We ran HISS+SOC on the (010) surface plane of wolframite-type GaTaO4 (P2/c) (16.7 Å film) (remark: doubtful: it includes the strain energy of another functional's geometry) and found that its surface energy is 1.53 J/m2.
We ran r²SCAN+SOC on the (010) surface of CaPtGa2 (Cmcm) (5.0 Å film) and found that its work function is 2.90 eV.
We ran r²SCAN on the (11-20) surface plane of Rh2CoAl (P3m1) (6.7 Å film) and found that its calculated band gap is 0.00 eV.
We ran DD-r²SCANH on a neutral nitrogen vacancy defect (next to 3 In and 1 Sc) in ScIn3GaN5 (R3m) (30-atom cell) (remark: doubtful) and found that its net spin moment of the cell is 1 μB.
We ran HSE06 on the (100) surface of MgCdZn3Te5 (Imm2) (8.8 Å film) and found that its electron affinity is 3.25 eV.
We ran optPBE-vdW on an indium-for-aluminum substitution in Fe2CoAl4 (I4/mmm) (1 in 16) (remark: doubtful: the average over energy may be far from the value at the Fermi level itself, and can even change the other way) and found that its density of states within about 0.4 eV of the Fermi level is 0.738 states/eV per atom.
When the (001) surface of ZrTiN2 (I41/amd) (8.8 Å film) is calculated with LDA (remark: doubtful: it includes the strain energy of another functional's geometry), the surface energy is 1.77 J/m2.
When a neutral indium vacancy defect (site 3 of 4) in CaLa2In9 (P4/mmm) (24-atom cell) is calculated with r²SCAN+SOC, the density of states within about 0.4 eV of the Fermi level is 0.486 states/eV per atom.
We ran r²SCAN+D3(BJ)-ATM on the (110) surface plane of Sr2ZnPAs (Cmc2_1) (16.3 Å film) and found that its ionization energy is 2.73 eV.
We ran HSE06 on a zirconium-for-lutetium substitution in Lu2MoO6 (I-42m) (1 in 8) and found that its lattice constant a is 3.991 Å, its lattice constant c is 15.13 Å, its mean distance from the doped site to its 6 nearest neighbours is 2.124 Å and its change in volume per atom is -1.457 %.
We ran r²SCAN+rVV10 on BaNiSn2 (R-3m) and found that its volume is 26.7 Å³/atom.
When Ti2SnS4Te2 (Cm) is calculated with HSE06+D3(BJ), the volume is 22.5 Å³/atom.
We ran PBEsol on As substituting for S (site 4 of 4) in W3MoS4Se2Te2 (P3m1) (1 in 16) (remark: doubtful) and found that its net spin moment of the cell is 0.000 μB and its largest spin moment on one atom is 0.000 μB.
When P substituting for S (site 4 of 4) in RbIn5S8 (C2/m) (1 in 16) is calculated with r²SCAN, the lattice constant a is 19.28 Å, the lattice constant b is 3.893 Å, the lattice constant c is 9.251 Å, the mean distance from the doped site to its 3 nearest neighbours is 2.637 Å and the change in volume per atom is 0.493 %.
When a 2D form of 1T-HfSe2 (4 layers) is calculated with LDA, the hole mass (harmonic mean over directions) is 0.161 m_e.
When the (001) surface of ZrTi4 (I4/m) (8.3 Å film) is calculated with HSE06, the work function is 3.87 eV.
We ran SCAN on NaBeP (P-6m2) (remark: doubtful) and found that its hole mass (harmonic mean over directions) is 0.611 m_e.
We ran HSE06 on the (010) surface plane of Fe5Ir (Cmmm) (8.6 Å film) and found that its net magnetic moment is 2.77 μB/atom.
When the (010) surface of Sc2MnFeCGe2 (Cm) (5.5 Å film) is calculated with PBEsol+DMFT, the largest lasting moment of a d shell in the paramagnet is 1.968 μB and the largest instantaneous moment of a d shell is 2.615 μB.
We ran HSE12s on YNi2Al2 (I4/mmm) and found that its density of states within about 0.4 eV of the Fermi level is 0.591 states/eV per atom.
We ran r²SCAN on an iron-for-platinum substitution in MgPt2In (P4/mmm) (1 in 16) and found that its density of states within about 0.4 eV of the Fermi level is 0.308 states/eV per atom, its spin polarisation near the Fermi level is -3.03 %, its net spin moment of the cell is 2.127 μB and its largest spin moment on one atom is 2.746 μB.
We ran r²SCAN on a neutral silver vacancy defect (site 3 of 4) in Ag2Al (Cm) (36-atom cell) and found that its density of states within about 0.4 eV of the Fermi level is 0.273 states/eV per atom.
When a phosphorus-for-sulfur substitution (site 5 of 7) in TaW3S7Se (Pm) (1 in 28) is calculated with PET-OMat-S (machine-learned potential) (remark: doubtful: it includes the strain energy of another functional's geometry), the substitution energy is 1.80 eV.
We ran PBEsol on USiSe (I4/mmm) and found that its lattice constant a is 3.851 Å and its lattice constant c is 15.88 Å.